* Au2CdSnS3Se (Cm, no. 8): GGA-PBEsol theoretical VBM–CBM gap 0.1 eV
* ordered InSb0.75As0.25 (Pm-3m, no. 221): HSE theoretical VBM–CBM gap 0.0 eV